Sn substituting for Ru at the Σ3 (111)[1-10] symmetric tilt grain boundary in CsCl-type RuAl, 6.49 solute atoms per nm²
functional: LAK + Landauer transport
remark: the same calculation in r2SCAN missed its lab check on pure metals' clean boundaries; the solute hardly binds there; the solute's site lies off the boundary plane; the solute changed the boundary's structure; may not be converged
added area-specific resistance vs. the undoped boundary: 0.82 fΩ m²
area-specific resistance: 2.35 fΩ m²
average electron reflection coefficient: 76.5 %
area-normalized Landauer conductance: 0.3260 ×10¹⁵ S/m²

elementary step Al(C2H5)2Cl* + * → Al(C2H5)Cl* + C2H5* on Al-terminated Ni2Al3(10-11)
functional: harmonic transition-state theory on rev-vdW-DF2
remark: this method missed its lab check on barriers
200 °C forward rate constant, log10(k/s⁻¹): 9.7
300 °C forward rate constant, log10(k/s⁻¹): 10.1
400 °C forward rate constant, log10(k/s⁻¹): 10.3
log10 of the reverse rate constant in s⁻¹ at 300 °C, per site at unit coverages: 7.1
log10 of the reactive sticking probability at 300 °C: 0.0

a single Bi adatom at a close-packed step of fcc Co(100)
functional: transition-state theory on r²SCAN+rVV10 with RPBE's prefactor
remark: this method missed its lab check on barriers
rate constant k(25 °C) per path for hops along the step's lower edge: 3.4e+08 s⁻¹
rate constant k(100 °C) per path for hops along the step's lower edge: 1.8e+09 s⁻¹
rate constant k(250 °C) per path for hops along the step's lower edge: 1.2e+10 s⁻¹
rate constant k(400 °C) per path for hops along the step's lower edge: 3.4e+10 s⁻¹

RhAl (rhodium aluminide) [Pm-3m, No. 221], V_Rh–S complex, S next to 8 Al and 5 Rh, including the vacancy's formation, S taken from H2S with release of H2, removed Rh referred to the pure element
functional: r²SCAN+rVV10 on rescaled r²SCAN geometries
remark: not checked against measurements
solution energy without ZPE correction: 4.11 eV
solution energy including r2SCAN zero-point energy: 4.01 eV

HF/SiO2(0001) (α-quartz, 4.9 molecules nm⁻² adsorbed on the clean siloxane-bridged surface), removal of one surface atom as H2O(g), 1.44 nm² cell
functional: HSE06//r²SCAN+rVV10
remark: not checked against measurements; a rebuilt layer, which a real surface needn't reach; an upper bound
energy of removal at the most favourable site found, using surface ligands where any are needed: 1.25 eV

GaN (gallium(III) nitride), sodium-on-gallium substitution, charge +1, 3 unpaired electrons, no free-carrier scattering, 1e20 defects/cm³, averaged over directions
functional: r²SCAN + T-matrix and Boltzmann transport
remark: this method missed its lab check on dopants that give free carriers; leaves out scattering by the defect's spin or reorientation; the change in the bonds probably reaches beyond the atoms calculated; sensitive to a small gap between the defect's levels
lattice thermal conductivity at 300 K with defect scattering from the mass difference only: 173 W/(m K)

an O vacancy in amorphous In-Sn-Zn oxide (In:Sn:Zn = 1:1:1), Fermi level at the conduction band minimum, against ½O2
functional: r2SCAN meta-GGA
remark: a learned potential made the glass; not checked against measurements
standard deviation of the defect formation energy across sites (q = +2): 0.79 eV

(111)-oriented copper with 13.7 × 10¹⁴ sulfur atoms/cm² added to its bare surface, recoil ejection of S from the surface, kick along the outward normal to the S atom, which has 4 S-Cu bonds to the surface and is outermost, 0.66 nm² cell at 0 K
functional: r²SCAN molecular dynamics
remark: not checked against measurements
outward kinetic energy of escaped sulfur (estimated, 7.492 eV recoil): 0.16 eV
outward kinetic energy of escaped sulfur (estimated, 9.655 eV recoil): 2.59 eV

AlN (aluminium nitride), lithium–magnesium defect pair (Li_Al–Mg_Al), charge 0, spin 3/2, about Cs symmetry, nucleus: N with 2 Al at 1.86 Å, 1 Li at 1.97 Å and 1 Mg at 2.08 Å, with the most spin
functional: r²SCAN on HSE06 geometries
¹⁴N quadrupole coupling constant e²qQ/h: 5.32 MHz
spin density integrated over the atom's Voronoi cell: 0.720 electrons

SiC (carborundum) [P63mc, No. 186], In dopant on the Si sublattice at the C core of the 90° Shockley partial on the basal plane, 4H polytype, Burgers vector 1/3⟨1-100⟩, line along ⟨11-20⟩, glide plane (0001), core structure: glide set, with the single-period reconstruction, one defect per 12.3 Å of line
functional: r2SCAN meta-GGA
distance between In and its closest neighboring atom at the core, charge -1: 2.15 Å
Loewdin partial charge of the indium atom at the dislocation core, for overall defect charge -1: 0.68 e
distance r from the core center, most stable site, charge state -1: 3.1 Å
percentage excess in Voronoi volume, in the pristine core, at its preferred site in charge state -1: 6.3 %

amorphous Ga-Zn oxide (Ga:Zn = 1:2), Zn atom (bonded to 3 O at 1.87 to 1.96 Å), defect-free, quenched sample 5
functional: HSE06 on r²SCAN geometries
remark: such values missed their lab check; a learned potential made the glass
⁶⁷Zn quadrupolar coupling constant C_Q: 49.1 MHz

adsorbed HCHO on Mo(110) with preadsorbed I at 6.2 atoms/nm², 1.12 nm² cell
functional: r²SCAN+rVV10//rev-vdW-DF2
remark: the same calculation in rev-vdW-DF2 missed its lab check on clean surfaces
adsorption energy E_ads (negative = bound): -1.61 eV
change in adsorption energy relative to the clean surface (positive = weaker binding): 1.07 eV

Au atom occupying an Ti site in amorphous Ti35Al15N50, mean over sites
functional: r2SCAN meta-GGA
remark: a learned potential made the glass
QTAIM charge of Au: -0.30 e
atomic volume of Au from Bader analysis: 21.7 Å^3
magnetic moment of the gold atom, m(Au): 0 μ_B
distance from Au to its nearest neighbor: 2.16 Å

surface-hydroxylated (0001) α-Al2O3 (areal density of bridging OH = 15.3 nm⁻²), surface O atom (bonded to 2 Al, and to Hf of the adsorbate; level with the adsorbate-free surface's top heavy atom; O-Al 1.82 to 1.97 Å, O-adsorbate Hf 1.90 Å) beside the adsorbed product of the step O-H* + O-HfCl3* → (O)2HfCl2* + HCl (earlier: HfCl4 binds at O-H and loses Cl as HCl), coverage 0.73 per nm²
functional: r²SCAN on r²SCAN+rVV10 geometries
remark: the product may have lower forms
atoms-in-molecules (AIM) charge on O in the ground state: -1.42 e
Bader charge on O in the core-hole state, including the charge of the hole: -0.84 e

monoclinic hafnium dioxide, indium–tin defect pair (In_Hf–Sn_Hf), charge 0, spin 1/2, about C1 symmetry, nucleus: O with 2 Hf at 2.01 to 2.04 Å and 1 In at 2.20 Å, 2.8 Å from the atom with the most spin
functional: HSE06 hybrid DFT
remark: a lower, rearranged state exists
isotropic ¹⁷O HFCC: -2.75 MHz
anisotropic part b of the ¹⁷O hyperfine interaction (A∥ = a_iso + 2b): -4.38 MHz
¹⁷O CQ: 0.75 MHz
EFG asymmetry parameter η: 0.43
spin density integrated over the atom's Voronoi cell: 0.022 electrons
l = 0 projected spin population in the atom's PAW sphere: 0.001 electrons

a-In–Ga–Zn–O with cation ratio In:Ga:Zn = 1:3:2, O atom (bonded to 1 In, 1 Ga and 1 Zn; 3.53 Å from the defect) at an O vacancy holding one H (charge -1; as H on metal; the missing O was bonded to 2 Ga and 1 Zn; nearest metals Ga at 1.5 Å, Ga at 1.7 Å, Zn at 2.3 Å, Ga at 3.2 Å and Ga at 3.3 Å)
functional: HSE06 on r²SCAN geometries
remark: such values missed their lab check; a learned potential made the glass; metals trap two of the electrons, and in HSE06 such forms are almost never as stable as charge +1
¹⁷O quadrupole coupling constant (C_Q): 5.16 MHz

amorphous InGaZnO4 with 6.9 OH per nm², C atom (in C8H18N2W; bonded to N and 3 C; one of 2 alike) of the adsorbed product of the step O-H* + O-W(NtBu)2(NMe2)* → (O)2W(NtBu)2* + HNMe2 (earlier: W(NtBu)2(NMe2)2 binds at O-H and loses NMe2 as HNMe2), coverage 0.86 per nm²
functional: PBEsol ΔSCF on r²SCAN+rVV10 geometries
remark: not checked against measurements; one small patch, and a learned potential made the glass; the surface is metastable, as it has a lower form; the product may have lower forms
core-level C 1s binding-energy shift (relative to C bonded to N and 3 C in gaseous W(NtBu)2(NMe2)2): -0.27 eV

a shorted capacitor of tetragonal (P4mm) PbZr0.5Ti0.5O3 (001) between Ir(001) electrodes, 17 cation planes thick, ending in PbO, ordered alloy, fcc Ir strained to fit the film, abrupt single-domain model, planes counted from the interface that the polarization points away from
functional: r²SCAN+rVV10
remark: not checked against measurements
average Bader charge of the cations in cation plane 13: 1.40 e
average Bader charge of the cations in cation plane 14: 2.45 e
average Bader charge of the cations in cation plane 15: 1.40 e
average Bader charge of the cations in cation plane 16: 2.45 e
average Bader charge of the cations in cation plane 17: 1.04 e

zinc on the silicon site near the interface of a-SiO2 on a-InGaZnO4, 1.0 Å into the amorphous SiO2 from interface 1, at a site bonded to 4 O, Fermi level at the VBM of amorphous InGaZnO4, against hcp Zn and Si
functional: HSE06 hybrid DFT
remark: one site in one model; a hybrid's energy for a metal is a doubtful reference; not checked against measurements
E_form(q = -1): 9.98 eV

C [Fd-3m], W on C's site, net spin 1 μB at charge +1 and 2 μB at charge 0
functional: r2SCAN meta-GGA
remark: such barriers missed their lab check, and real ones can be far lower
Marcus barrier for hole capture in charge state 0: 1.54 eV

alpha-gallia [R-3c, No. 167], iron-on-gallium substitution, charge +2, 3 unpaired electrons, no free-carrier scattering, 1e20 defects/cm³
functional: r²SCAN + T-matrix and Boltzmann transport
remark: this method missed its lab check on dopants that give free carriers; the defect's scattering is probably a little low; leaves out scattering by the defect's spin or reorientation
mean phonon-defect scattering rate τ⁻¹ at 1.5 THz from the force-constant perturbation VK alone: 1.5 ns⁻¹
mean phonon-defect scattering rate τ⁻¹ at 2 THz from the force-constant perturbation VK alone: 5.9 ns⁻¹
mean phonon-defect scattering rate τ⁻¹ at 3 THz from the force-constant perturbation VK alone: 71 ns⁻¹
mean phonon-defect scattering rate τ⁻¹ at 4 THz from the force-constant perturbation VK alone: 74 ns⁻¹
mean phonon-defect scattering rate τ⁻¹ at 6 THz from the force-constant perturbation VK alone: 78 ns⁻¹
mean phonon-defect scattering rate τ⁻¹ at 8 THz from the force-constant perturbation VK alone: 110 ns⁻¹

otherwise bare InN(10-10), reaction OH* + H* → O* + H2(g) (elimination from an adsorbed fragment; the group's H leaves with the other site's H) at two bonded surface atoms (In-OH and N-H), 1.61 nm² cell
functional: r²SCAN+rVV10
remark: not checked against measurements; a spin crossing wasn't calculated; its electronic state is in doubt; the path's product lies well above the lowest; the surface rearranged as it relaxed
backward barrier from the adsorbed products: 0.26 eV

V_Si near the pseudomorphic Ge/Si(001) interface, 2.1 Å into the Si from interface 1, at a site bonded to 4 Si
functional: HSE06 hybrid DFT
remark: one site in one model; one charge is only metastable; the defect moves or rebonds away from this site; a nearby site is lower; this method missed its lab check
-1/-2 trap level above the germanium valence band edge: 0.20 eV
trap level depth Ec − Et for the -1/-2 transition, relative to Ec of germanium: 0.24 eV
-1/-2 trap level above the silicon valence band edge: 1.17 eV
trap level depth Ec − Et for the -1/-2 transition, relative to Ec of silicon: -0.04 eV

near-interface Si-O bond in HfO2/SiO2 on Si(110), 1.0 Å into the amorphous SiO2 from interface 1, the upper (110) face of Si against SiO2, total charge 0, reaction: among the atoms of Si-O + H2, a step that breaks H-H and forms O-H and Si-H
functional: HSE06 hybrid DFT
remark: one path at one site in one model; a more direct path may be much lower; may include a change elsewhere in the stack; not checked against measurements
reverse energy barrier: 0.45 eV